Relaxed structures from a DFT study of Sb on Si's site next to a vacancy of Si in Si (Fd-3m)

They can include metastable forms and reference structures, such as a clean host or a free molecule. Learned potentials proposed many of the starting structures, and made any amorphous part.

A periodic cell (SbSi254, charge -1, net moment 2 μB), relaxed in r2SCAN:
255
Lattice="-10.8885 10.8885 10.8885 10.8885 -10.8885 10.8885 10.8885 10.8885 -10.8885" pbc="T T T"
Si 9.527 9.528 -9.526
Si 10.888 8.166 -8.164
Si 9.528 6.804 -6.8
Si 6.808 9.526 -6.801
Si 9.522 12.251 -6.806
Si 5.444 5.446 -5.437
Si 10.892 5.448 -5.435
Si 8.173 8.168 -5.435
Si 5.444 10.889 -5.444
Si 10.881 10.889 -5.446
Si 9.528 4.084 -4.08
Si 14.968 4.096 -4.068
Si 6.807 6.806 -4.078
Si 12.254 6.81 -4.068
Si 4.083 9.526 -4.083
Si 9.54 9.524 -4.068
Si 6.806 12.25 -4.083
Si 4.084 14.972 -4.084
Si 10.892 2.728 -2.717
Si 16.334 2.725 -2.721
Si 8.172 5.448 -2.717
Si 13.623 5.472 -2.692
Si 5.445 8.167 -2.719
Si 10.916 8.179 -2.692
Si 2.721 10.886 -2.721
Si 8.169 10.89 -2.721
Si 5.443 13.61 -2.721
Si 2.722 16.332 -2.722
Si 9.527 1.362 -1.363
Si 14.971 1.364 -1.359
Si 1.362 4.077 -1.363
Si 6.806 4.083 -1.363
Si 12.252 4.094 -1.356
Si 4.082 6.801 -1.364
Si 9.538 6.808 -1.355
Si 1.359 9.525 -1.361
Si 6.808 9.527 -1.359
Si 4.083 12.248 -1.36
Si 1.363 14.973 -1.36
Si -0.001 0 -0.001
Si 5.443 -0.001 -0.001
Si 10.887 0 0
Si 16.332 0.001 0
Si 2.723 2.719 -0.001
Si 8.165 2.721 0.001
Si 13.612 2.728 0.002
Si 0.001 5.437 -0.001
Si 5.444 5.443 0
Si 10.894 5.45 0.012
Si 2.721 8.163 -0.001
Si 8.172 8.168 0.003
Si -0.002 10.886 0.003
Si 5.445 10.888 0
Si 2.721 13.609 0.002
Si 0.007 16.341 0.002
Si 4.084 -1.36 1.362
Si 1.356 1.364 1.362
Si 6.803 1.359 1.361
Si 12.25 1.362 1.359
Si 17.692 1.364 1.361
Si 4.081 4.083 1.361
Si 9.527 4.083 1.359
Si 14.968 4.094 1.364
Si 1.357 6.805 1.361
Si 6.806 6.806 1.359
Si 12.265 6.821 1.355
Si 4.082 9.528 1.36
Si 9.538 9.525 1.364
Si 1.359 12.249 1.363
Si 6.808 12.248 1.361
Si -1.351 14.982 1.362
Si 4.083 14.971 1.362
Si 1.366 17.699 1.363
Si 16.333 -2.723 2.725
Si 2.718 0 2.723
Si 8.164 -0.003 2.722
Si 13.613 0.001 2.719
Si 19.051 0.001 2.721
Si -0.009 2.728 2.721
Si 5.442 2.72 2.723
Si 10.887 2.721 2.722
Si 16.33 2.728 2.719
Si 2.719 5.444 2.722
Si 8.165 5.443 2.722
Si 13.602 5.449 2.729
Si -0.008 8.168 2.72
Si 5.445 8.169 2.719
Si 10.893 8.158 2.729
Si -2.728 10.885 2.736
Si 2.721 10.889 2.725
Si 8.172 10.886 2.72
Si -0.003 13.609 2.727
Si 5.445 13.607 2.721
Si -2.724 16.33 2.727
Si 2.722 16.333 2.725
Si 4.082 -4.084 4.087
Si 1.36 -1.362 4.087
Si 6.804 -1.364 4.085
Si 12.254 -1.363 4.078
Si 4.08 1.36 4.085
Si 9.528 1.359 4.081
Si 14.973 1.362 4.082
Si 1.356 4.084 4.084
Si 6.803 4.084 4.081
Si 12.249 4.081 4.083
Si -1.377 6.81 4.078
Si 4.081 6.81 4.078
Si 9.525 6.805 4.083
Si 1.357 9.527 4.083
Si 6.807 9.529 4.082
Si -1.36 12.244 4.091
Si 4.082 12.253 4.088
Si -4.089 14.973 4.091
Si 1.36 14.973 4.088
Si 6.807 14.966 4.082
Si 8.165 -2.727 5.447
Si 13.61 -2.725 5.444
Si 5.441 -0.003 5.446
Si 10.895 -0.002 5.437
Si -2.728 2.728 5.44
Si 2.717 2.721 5.447
Si 8.167 2.723 5.441
Si 13.61 2.722 5.445
Si -0.01 5.448 5.44
Si 10.887 5.443 5.445
Si 5.442 5.451 5.437
Si 16.32 5.451 5.437
Si -2.752 8.179 5.416
Si 2.719 8.166 5.444
Si 8.166 8.166 5.445
Si 13.603 8.159 5.438
Si 5.444 10.889 5.445
Si 10.895 10.876 5.437
Si -2.723 13.61 5.447
Si 5.444 16.326 5.443
Si 2.724 -2.72 5.452
Si 0.001 10.889 5.451
Si 2.723 13.617 5.453
Si 6.799 -4.09 6.805
Si 12.248 -4.088 6.804
Si 4.084 -1.36 6.817
Si 9.536 -1.362 6.796
Si 1.354 1.355 6.805
Si 6.807 1.363 6.798
Si 12.252 1.359 6.804
Si -1.364 4.084 6.805
Si 4.082 4.093 6.796
Si 9.527 4.084 6.805
Si -4.089 6.809 6.794
Si 1.356 6.804 6.804
Si 6.803 6.808 6.804
Si 12.249 6.805 6.807
Si -1.376 9.524 6.792
Si 4.081 9.528 6.805
Si 9.527 9.529 6.805
Si -4.09 12.243 6.799
Si 1.362 12.251 6.811
Si 6.806 12.251 6.805
Si 5.451 2.739 8.15
Si 13.611 -5.453 8.16
Si 8.165 -5.447 8.167
Si 5.44 -2.736 8.173
Si 10.886 -2.727 8.167
Si 2.708 -0.004 8.173
Si 8.182 0.007 8.15
Si -0.004 2.721 8.167
Si 10.892 2.723 8.165
Si -2.728 5.448 8.16
Si 2.717 5.442 8.167
Si 8.167 5.448 8.165
Si -5.447 8.169 8.16
Si -0.01 8.168 8.159
Si 5.442 8.166 8.168
Si 10.887 8.166 8.166
Si -2.724 10.889 8.163
Si 2.723 10.889 8.169
Si 8.165 10.887 8.167
Si -5.443 13.609 8.163
Si 9.527 -9.526 9.526
Si 6.799 -6.799 9.533
Si 9.528 -4.091 9.533
Si 6.854 -1.388 9.478
Si -1.355 1.355 9.533
Si 4.055 1.411 9.478
Si 9.534 1.363 9.526
Si -4.082 4.083 9.526
Si 1.353 4.084 9.533
Si 6.807 4.09 9.526
Si -6.804 6.806 9.525
Si -1.367 6.806 9.525
Si 4.08 6.804 9.528
Si 9.528 6.808 9.529
Si -9.527 9.529 9.526
Si -4.086 9.527 9.524
Si 1.356 9.526 9.524
Si 6.803 9.528 9.529
Si -6.806 12.247 9.524
Si 4.061 -4.03 9.592
Si 1.414 -1.384 9.593
Si 8.165 -8.163 10.887
Si 5.441 -5.429 10.89
Si 8.16 -2.736 10.892
Si 0.015 -0.003 10.89
Si -2.719 2.72 10.887
Si 2.708 2.717 10.892
Si 8.184 2.74 10.881
Si -5.444 5.443 10.888
Si -0.008 5.446 10.888
Si 5.441 5.442 10.891
Si -8.164 8.169 10.887
Si -2.726 8.167 10.887
Si 2.719 8.165 10.888
Si 8.165 8.166 10.89
Si 2.808 -2.637 11.054
Sb 5.214 -0.229 11.121
Si 9.516 -1.36 12.248
Si 4.084 4.072 12.248
Si 1.36 6.801 12.25
Si -1.362 9.526 12.249
Si 4.084 9.526 12.248
Si 9.512 -6.793 12.252
Si 6.742 -4.032 12.27
Si 1.412 1.298 12.269
Si 6.857 1.413 12.278
Si -1.349 4.069 12.252
Si -4.081 6.801 12.25
Si 6.804 6.804 12.252
Si 5.284 -2.64 13.525
Si 2.803 -0.158 13.527
Si 8.137 -5.417 13.597
Si 0.027 2.693 13.598
Si 5.441 2.717 13.624
Si -2.716 5.435 13.609
Si 2.724 5.437 13.608
Si -5.444 8.163 13.612
Si 0 8.163 13.61
Si 6.741 -1.382 14.918
Si 4.062 1.298 14.919
Si 6.799 -6.794 14.968
Si 4.087 -4.068 14.955
Si 1.376 -1.357 14.955
Si -1.351 1.355 14.968
Si 1.365 4.068 14.967
Si -1.361 6.8 14.973
Si 4.082 6.801 14.972
Si 5.441 -0.003 16.317
Si -2.716 2.716 16.328
Si 2.735 2.693 16.305
Si 0.004 5.435 16.328
Si 4.08 -1.364 17.682
Si 1.364 1.355 17.682
Si -1.361 4.08 17.693
Si 4.08 4.068 17.681
Si 2.724 -0.003 19.049
Si 0.004 2.716 19.048

A periodic cell (SbSi254, charge -1, net moment 2 μB), relaxed in HSE06:
255
Lattice="-10.8781 10.8781 10.8781 10.8781 -10.8781 10.8781 10.8781 10.8781 -10.8781" pbc="T T T"
Si 9.518 9.519 -9.516
Si 10.878 8.159 -8.155
Si 9.519 6.798 -6.793
Si 6.803 9.517 -6.793
Si 9.513 12.24 -6.799
Si 5.439 5.44 -5.433
Si 10.882 5.444 -5.429
Si 8.166 8.16 -5.428
Si 5.439 10.879 -5.438
Si 10.871 10.879 -5.439
Si 9.518 4.08 -4.077
Si 14.954 4.095 -4.062
Si 6.8 6.799 -4.074
Si 12.243 6.804 -4.063
Si 4.079 9.517 -4.079
Si 9.533 9.515 -4.062
Si 6.8 12.239 -4.079
Si 4.081 14.958 -4.08
Si 10.882 2.726 -2.714
Si 16.318 2.724 -2.718
Si 8.165 5.444 -2.714
Si 13.611 5.471 -2.686
Si 5.44 8.159 -2.716
Si 10.91 8.172 -2.686
Si 2.719 10.876 -2.718
Si 8.162 10.879 -2.718
Si 5.438 13.597 -2.719
Si 2.72 16.316 -2.719
Si 9.517 1.361 -1.362
Si 14.957 1.363 -1.358
Si 1.36 4.074 -1.362
Si 6.799 4.079 -1.362
Si 12.241 4.091 -1.354
Si 4.078 6.794 -1.364
Si 9.53 6.803 -1.354
Si 1.358 9.516 -1.359
Si 6.801 9.518 -1.358
Si 4.079 12.237 -1.358
Si 1.362 14.959 -1.358
Si -0.001 0.001 0
Si 5.438 0 -0.001
Si 10.877 0.001 -0.001
Si 16.317 0.002 0
Si 2.72 2.717 -0.001
Si 8.157 2.719 0.001
Si 13.599 2.726 0.003
Si 0 5.433 -0.001
Si 5.439 5.438 -0.001
Si 10.885 5.446 0.012
Si 2.718 8.155 -0.001
Si 8.164 8.161 0.003
Si -0.002 10.875 0.003
Si 5.44 10.878 0
Si 2.719 13.596 0.003
Si 0.008 16.326 0.002
Si 4.08 -1.358 1.361
Si 9.518 -1.361 1.359
Si 1.354 1.364 1.361
Si 6.797 1.359 1.36
Si 12.239 1.361 1.358
Si 17.675 1.363 1.36
Si 4.077 4.079 1.359
Si 9.518 4.08 1.358
Si 14.954 4.091 1.363
Si 1.355 6.799 1.36
Si 6.8 6.8 1.358
Si 12.253 6.814 1.357
Si 4.078 9.52 1.359
Si 9.53 9.515 1.363
Si 1.358 12.238 1.363
Si 6.801 12.236 1.36
Si -1.349 14.969 1.361
Si 4.079 14.957 1.362
Si 1.365 17.683 1.362
Si 5.439 -2.723 2.721
Si 16.318 -2.72 2.723
Si 2.715 0.001 2.721
Si 8.157 -0.002 2.72
Si 13.601 0.001 2.716
Si 19.033 0.001 2.719
Si -0.011 2.728 2.718
Si 5.436 2.718 2.72
Si 10.877 2.719 2.719
Si 16.314 2.726 2.717
Si 2.716 5.439 2.72
Si 8.157 5.438 2.719
Si 13.588 5.443 2.728
Si 10.882 8.15 2.728
Si -0.009 8.161 2.717
Si 5.44 8.162 2.716
Si -2.729 10.874 2.732
Si 2.718 10.879 2.723
Si 8.164 10.876 2.717
Si -0.003 13.596 2.724
Si 5.44 13.595 2.719
Si -2.721 16.315 2.724
Si 2.719 16.318 2.723
Si 4.078 -4.079 4.084
Si 1.359 -1.36 4.084
Si 6.798 -1.362 4.081
Si 12.243 -1.361 4.074
Si 4.076 1.359 4.081
Si 9.519 1.358 4.076
Si 14.959 1.361 4.078
Si 1.354 4.08 4.081
Si 6.797 4.081 4.076
Si 12.237 4.076 4.08
Si -1.376 6.804 4.074
Si 4.077 6.805 4.074
Si 9.515 6.798 4.08
Si 1.355 9.518 4.08
Si 6.8 9.521 4.078
Si -1.361 12.232 4.086
Si 4.078 12.242 4.085
Si -4.086 14.957 4.086
Si 1.358 14.959 4.085
Si 6.8 14.953 4.079
Si 2.721 -2.717 5.448
Si 8.157 -2.724 5.442
Si 13.597 -2.723 5.439
Si 5.436 -0.003 5.441
Si 10.886 -0.002 5.431
Si -2.725 2.726 5.435
Si 2.714 2.718 5.442
Si 8.16 2.721 5.435
Si 13.598 2.719 5.44
Si -0.01 5.444 5.435
Si 5.437 5.448 5.431
Si 10.877 5.438 5.44
Si 16.305 5.446 5.432
Si 13.588 8.15 5.435
Si -2.753 8.172 5.407
Si 2.716 8.159 5.439
Si 8.157 8.159 5.44
Si 0 10.879 5.446
Si 5.439 10.879 5.44
Si 10.885 10.866 5.432
Si -2.721 13.597 5.442
Si 5.439 16.311 5.439
Si 2.72 13.606 5.45
Si 6.792 -4.085 6.8
Si 12.236 -4.084 6.798
Si 4.081 -1.358 6.812
Si 9.529 -1.36 6.788
Si 1.353 1.353 6.8
Si 6.801 1.362 6.791
Si 12.24 1.358 6.798
Si -1.363 4.08 6.799
Si 4.078 4.09 6.788
Si 9.518 4.08 6.799
Si -4.086 6.803 6.787
Si 1.354 6.798 6.798
Si 6.797 6.802 6.798
Si 12.237 6.798 6.802
Si -1.378 9.515 6.784
Si 4.077 9.519 6.799
Si 9.518 9.52 6.798
Si -4.086 12.231 6.792
Si 1.36 12.24 6.804
Si 6.799 12.24 6.799
Si 8.177 0.009 8.14
Si 5.448 2.739 8.14
Si 8.157 -5.442 8.16
Si 13.599 -5.45 8.151
Si 5.434 -2.732 8.168
Si 10.875 -2.724 8.16
Si 2.707 -0.004 8.168
Si -0.003 2.718 8.16
Si 10.882 2.721 8.157
Si -2.726 5.444 8.152
Si 2.714 5.436 8.16
Si 8.16 5.444 8.157
Si -5.442 8.161 8.152
Si -0.011 8.16 8.15
Si 5.436 8.159 8.16
Si 10.877 8.159 8.159
Si -2.722 10.879 8.155
Si 2.719 10.88 8.162
Si 8.158 10.878 8.159
Si -5.438 13.596 8.155
Si 9.518 -9.516 9.518
Si 6.792 -6.792 9.525
Si 9.517 -4.086 9.525
Si 6.849 -1.383 9.468
Si -1.353 1.353 9.525
Si 4.056 1.411 9.468
Si 9.526 1.362 9.516
Si -4.078 4.079 9.517
Si 1.353 4.079 9.525
Si 6.801 4.088 9.516
Si -6.797 6.8 9.517
Si -1.365 6.8 9.516
Si 4.076 6.797 9.519
Si 9.519 6.802 9.52
Si -9.518 9.521 9.517
Si -4.082 9.518 9.515
Si 1.354 9.517 9.514
Si 6.797 9.519 9.52
Si -6.8 12.236 9.515
Si 4.056 -4.021 9.59
Si 1.418 -1.382 9.59
Si 8.156 -8.155 10.877
Si 5.435 -5.423 10.881
Si 8.149 -2.732 10.882
Si 0.016 -0.003 10.881
Si -2.716 2.718 10.877
Si 2.707 2.711 10.882
Si 8.178 2.739 10.869
Si -5.439 5.438 10.878
Si -0.007 5.44 10.878
Si 5.436 5.438 10.881
Si -8.156 8.162 10.877
Si -2.723 8.159 10.877
Si 2.715 8.158 10.877
Si 8.157 8.159 10.881
Si 2.813 -2.626 11.062
Sb 5.217 -0.221 11.101
Si 9.501 -6.784 12.241
Si 9.506 -1.358 12.236
Si -1.345 4.062 12.241
Si 4.081 4.067 12.236
Si -4.076 6.794 12.239
Si 1.359 6.794 12.238
Si 6.798 6.797 12.241
Si 4.08 9.517 12.237
Si 6.728 -4.022 12.26
Si 1.416 1.29 12.26
Si 6.85 1.411 12.261
Si 5.258 -2.628 13.504
Si 2.811 -0.18 13.505
Si 8.125 -5.407 13.584
Si 0.031 2.687 13.584
Si 5.435 2.711 13.61
Si -2.712 5.429 13.597
Si 2.721 5.431 13.595
Si 0 8.156 13.598
Si 4.081 -4.064 14.942
Si 1.375 -1.357 14.942
Si 6.728 -1.382 14.899
Si 4.057 1.289 14.9
Si 6.793 -6.787 14.954
Si -1.349 1.354 14.954
Si 1.364 4.064 14.952
Si -1.359 6.794 14.959
Si 4.079 6.794 14.958
Si 5.435 -0.003 16.301
Si -2.713 2.714 16.313
Si 2.732 2.687 16.285
Si 0.004 5.429 16.313
Si 4.075 -1.363 17.665
Si 1.363 1.354 17.665
Si -1.36 4.077 17.677
Si 4.076 4.062 17.662
Si 2.721 -0.003 19.031
Si 0.004 2.714 19.03

A periodic cell (SbSi254, charge -1), relaxed in HSE06:
255
Lattice="-10.8781 10.8781 10.8781 10.8781 -10.8781 10.8781 10.8781 10.8781 -10.8781" pbc="T T T"
Si 8.171 10.871 -8.165
Si 14.966 6.781 -6.763
Si 6.803 9.523 -6.8
Si 10.874 5.437 -5.435
Si 13.588 8.123 -5.421
Si 8.16 8.16 -5.44
Si 5.444 10.885 -5.437
Si 9.517 4.076 -4.078
Si 14.957 4.067 -4.066
Si 6.799 6.803 -4.08
Si 12.233 6.782 -4.058
Si 4.082 9.522 -4.08
Si 9.57 9.521 -4.131
Si 6.813 12.247 -4.084
Si 4.076 14.989 -4.048
Si 8.19 10.876 -2.751
Si 16.316 2.711 -2.711
Si 8.159 5.443 -2.721
Si 13.597 5.426 -2.707
Si 5.44 8.161 -2.719
Si 10.878 8.16 -2.721
Si 2.723 10.881 -2.718
Si 5.447 13.612 -2.715
Si 2.721 16.369 -2.668
Si 4.088 1.396 -1.378
Si 9.516 1.359 -1.359
Si 14.956 1.352 -1.353
Si 6.802 4.082 -1.364
Si 12.237 4.071 -1.35
Si 4.081 6.799 -1.359
Si 9.519 6.803 -1.36
Si 1.367 9.519 -1.353
Si 6.817 9.523 -1.378
Si 4.085 12.244 -1.362
Si 1.36 14.959 -1.359
Si 16.319 -0.002 0.005
Si 2.709 2.738 -0.036
Si 8.179 2.737 -0.004
Si 13.598 2.714 0.008
Si 0 5.438 0.001
Si 5.438 5.434 0.001
Si 10.887 5.448 0
Si 2.721 8.156 0.005
Si 8.158 8.161 -0.001
Si 0.005 10.877 0.008
Si 5.449 10.879 -0.01
Si 2.724 13.602 0.002
Si 5.315 0.084 0.124
Si 1.483 1.236 1.278
Si 9.505 -1.353 1.367
Si 6.816 1.396 1.351
Si 12.235 1.355 1.362
Si 17.681 1.358 1.365
Si -1.308 4.028 1.362
Si 4.083 4.064 1.355
Si 9.53 4.092 1.36
Si 14.96 4.078 1.364
Si 1.361 6.794 1.365
Si 6.798 6.799 1.358
Si 12.245 6.805 1.361
Si -1.359 9.515 1.364
Si 4.082 9.52 1.357
Si 9.519 9.522 1.357
Si 1.363 12.24 1.362
Si 6.8 12.244 1.353
Si 4.072 14.97 1.367
Si 1.323 17.659 1.35
Si -1.345 20.392 1.355
Sb 3.399 -0.68 2.039
Si 16.319 -2.715 2.718
Si 8.143 0.005 2.725
Si 13.599 0.003 2.723
Si 0.099 2.62 2.674
Si 5.475 2.738 2.73
Si 10.878 2.719 2.722
Si 16.322 2.722 2.726
Si -2.689 5.408 2.717
Si 2.726 5.426 2.713
Si 13.601 5.44 2.723
Si 8.171 5.452 2.72
Si -0.003 8.153 2.726
Si 5.434 8.156 2.718
Si 10.884 8.166 2.719
Si -2.721 10.874 2.723
Si 2.716 10.876 2.723
Si 8.157 10.881 2.716
Si 0 13.597 2.722
Si 5.437 13.602 2.715
Si 2.714 16.332 2.724
Si -0.018 19.001 2.729
Si 5.315 -2.596 2.802
Si 1.483 -1.442 3.955
Si 4.161 1.236 3.956
Si 9.516 -4.079 4.079
Si 14.956 -4.073 4.072
Si 6.816 -1.369 4.116
Si 12.235 -1.358 4.075
Si -1.312 1.335 4.055
Si 9.513 1.36 4.079
Si 14.958 1.37 4.089
Si 1.384 4.031 4.055
Si -4.065 4.075 4.088
Si 6.815 4.101 4.084
Si 12.239 4.079 4.081
Si -1.356 6.784 4.088
Si 4.074 6.794 4.078
Si 9.526 6.808 4.079
Si -4.078 9.512 4.085
Si 1.349 9.518 4.09
Si 6.792 9.519 4.072
Si -1.36 12.236 4.081
Si 4.076 12.24 4.075
Si 1.359 14.962 4.079
Si -1.382 17.66 4.084
Si 0.099 -0.046 5.34
Si 2.765 2.62 5.34
Si 16.317 -5.43 5.43
Si 13.598 -2.712 5.433
Si 10.878 0.002 5.439
Si -2.687 2.702 5.422
Si 8.161 2.724 5.443
Si 0.016 5.406 5.422
Si 5.438 5.438 5.439
Si 10.882 5.44 5.44
Si 2.712 8.153 5.441
Si 8.149 8.159 5.43
Si -5.441 10.873 5.444
Si 5.431 10.877 5.433
Si -2.721 13.593 5.44
Si 2.717 13.597 5.439
Si 8.179 -2.724 5.456
Si 5.474 0.01 5.457
Si 13.602 2.738 5.458
Si -5.431 5.444 5.454
Si -2.725 8.15 5.454
Si -0.019 10.874 5.458
Si 5.443 16.296 5.456
Si 4.076 4.028 6.747
Si 9.517 -6.798 6.796
Si 14.957 -6.786 6.786
Si 6.802 -4.083 6.802
Si 12.238 -4.07 6.791
Si 4.083 -1.364 6.784
Si 9.53 -1.36 6.812
Si 1.384 1.335 6.751
Si 6.815 1.364 6.821
Si 12.24 1.361 6.799
Si -1.357 4.076 6.796
Si 9.521 4.08 6.8
Si -4.097 6.816 6.832
Si 1.35 6.784 6.795
Si 6.794 6.798 6.798
Si 12.238 6.799 6.801
Si -6.806 9.525 6.812
Si -1.392 9.521 6.831
Si 4.075 9.515 6.798
Si 9.505 9.518 6.786
Si -4.081 12.237 6.8
Si 1.358 12.236 6.799
Si 6.789 12.238 6.791
Si 13.597 -5.426 8.146
Si 2.726 -0.007 8.146
Si 0.017 2.702 8.126
Si 2.721 5.408 8.127
Si 10.861 8.154 8.137
Si 8.145 10.878 8.146
Si -5.435 13.615 8.138
Si 10.874 -8.155 8.156
Si 8.159 -5.44 8.162
Si 5.438 -2.719 8.154
Si 10.887 -2.719 8.167
Si 8.171 0 8.172
Si 5.437 2.719 8.157
Si 10.882 2.72 8.159
Si -2.724 5.442 8.162
Si 8.155 5.438 8.158
Si -0.016 8.15 8.164
Si -5.465 8.183 8.207
Si 5.436 8.157 8.159
Si -8.164 10.883 8.174
Si -2.772 10.876 8.211
Si 2.716 10.874 8.16
Si -0.001 13.593 8.159
Si 6.799 -6.8 9.523
Si 12.233 -6.777 9.502
Si 4.081 -4.079 9.519
Si 9.519 -4.08 9.523
Si 1.361 -1.355 9.514
Si 6.798 -1.362 9.519
Si -1.356 1.368 9.504
Si 4.074 1.358 9.514
Si 9.526 1.36 9.528
Si -4.097 4.112 9.536
Si 1.35 4.075 9.504
Si 6.794 4.079 9.518
Si -1.393 6.816 9.536
Si 4.074 6.781 9.5
Si 9.515 6.795 9.514
Si 1.353 9.512 9.517
Si 6.798 9.516 9.519
Si 12.201 9.509 9.501
Si 9.496 12.242 9.502
Si -6.846 6.898 9.618
Si -4.18 9.564 9.618
Si 10.86 10.888 10.842
Si 8.16 -8.159 10.879
Si 5.44 -5.439 10.88
Si 2.721 -2.715 10.876
Si 8.158 -2.721 10.88
Si -0.003 0.007 10.873
Si 5.434 -0.002 10.876
Si -2.725 2.734 10.87
Si 2.712 2.722 10.873
Si 8.149 2.711 10.879
Si -0.015 5.444 10.87
Si 5.437 5.439 10.877
Si 10.861 5.418 10.874
Si -5.465 5.487 10.903
Si 2.718 8.149 10.869
Si -2.768 8.183 10.904
Si 8.163 8.159 10.879
Si -0.005 10.873 10.88
Si -8.242 8.282 11.002
Si 6.817 -4.098 12.243
Si 4.082 -1.363 12.24
Si 1.349 1.37 12.237
Si 6.792 1.352 12.239
Si -1.392 4.111 12.241
Si 4.075 4.078 12.235
Si 9.505 4.067 12.238
Si 1.353 6.797 12.232
Si 6.798 6.799 12.236
Si 4.077 9.515 12.235
Si -4.179 6.898 12.284
Si 5.448 -2.729 13.599
Si 2.716 0.003 13.596
Si -0.019 2.738 13.594
Si 5.431 2.714 13.597
Si 2.716 5.44 13.594
Si 8.145 5.426 13.598
Si -2.772 5.491 13.596
Si -0.005 8.16 13.593
Si 4.085 -4.081 14.964
Si 1.364 -1.358 14.96
Si -1.36 1.361 14.956
Si 4.076 1.356 14.96
Si -4.081 4.08 14.957
Si 1.358 4.079 14.956
Si 6.789 4.071 14.958
Si 2.724 -2.718 16.322
Si 0 0.002 16.317
Si -2.721 2.72 16.313
Si 2.717 2.719 16.317
Si -0.001 5.44 16.313
Si 1.359 1.36 17.682
